- the aqueous half-reaction [Cu(C3H4N2)2(H2O)4]²⁺ + e⁻ ⇌ [Cu(C3H4N2)2]⁺ + 4 H2O, ligand, in any protonation state: imidazole: PBE0-D3(BJ)/SMD//B3LYP-D4 with no outer waters and a literature proton hydration energy (remark: the same calculation in ωB97M-V/SMD missed its lab check; the method's mean absolute error on like measurements is 0.38 V) standard reduction potential vs. SHE 0.80 V
- aqueous half-reaction [MoO(H2O)5]²⁺ + H⁺ + e⁻ ⇌ [Mo(OH)(H2O)5]²⁺: r2SCAN-D4/SMD//B3LYP-D4 with 12 explicit outer waters (remark: the method's mean absolute error on like measurements is 0.30 V; a structure keeps a stray imaginary mode) standard reduction potential vs. SHE 0.29 V
- the aqueous half-reaction [VOCl2(OH)(H2O)2] + e⁻ ⇌ [VOCl2(OH)(H2O)]⁻ + H2O: PBE0-D3(BJ)/SMD//B3LYP-D4 with 12 explicit outer waters (remark: the method's mean absolute error on like measurements is 0.19 V; a species may have a lower form) standard reduction potential vs. SHE 1.17 V
- the aqueous half-reaction [MoOF5]²⁻ + H⁺ + e⁻ ⇌ [MoF5(OH)]²⁻: PBE0-D3(BJ)/SMD//B3LYP-D4 with 12 explicit outer waters (remark: the method's mean absolute error on like measurements is 0.19 V) standard reduction potential vs. SHE -0.21 V
- aqueous half-reaction [Mn(HO2)(H2O)5]²⁺ + e⁻ ⇌ [Mn(HO2)(H2O)5]⁺, ligand, in any protonation state: peroxide: r2SCAN-D4/SMD//B3LYP-D4 with 12 explicit outer waters (remark: the method's mean absolute error on like measurements is 0.30 V; spin-contaminated) standard reduction potential vs. SHE 0.32 V
- aqueous half-reaction [RuF(OH)3(H2O)2] + e⁻ ⇌ [RuF(OH)3(H2O)2]⁻: PBE0-D3(BJ)/SMD//B3LYP-D4 with 12 explicit outer waters (remark: the method's mean absolute error on like measurements is 0.19 V) standard reduction potential vs. SHE 0.27 V
- [VOF(H2O)4]⁺ + H⁺ + e⁻ = [VF(OH)(H2O)4]⁺ (aqueous): LC-ωPBE-D3(BJ)/SMD//B3LYP-D4 with no outer waters (remark: the same calculation in ωB97M-V/SMD missed its lab check; the method's mean absolute error on like measurements is 0.44 V) standard reduction potential vs. SHE 0.60 V
- aqueous half-reaction [CeF(H2O)7]³⁺ + e⁻ ⇌ [CeF(H2O)7]²⁺: PBE0-D3(BJ)/SMD//B3LYP-D4 with no outer waters and a literature proton hydration energy (remark: the same calculation in ωB97M-V/SMD missed its lab check; the method's mean absolute error on like measurements is 0.38 V) standard reduction potential vs. SHE 2.20 V